Calculated properties

Task: estimate the HSE06-D3(BJ) on r²SCAN+rVV10 geometries result for SnSSe (S/Sn/Se, bottom to top) atop monolayer HfSe2, AbC CaB stacking (sites lettered from the bottom, anions in capitals, strained to a common lattice) (remark: not checked against measurements; sensitive to the layer spacing, which this method didn't relax).
Answer: relative stacking energy (AbC AbC taken as zero) 136.02 meV per unit cell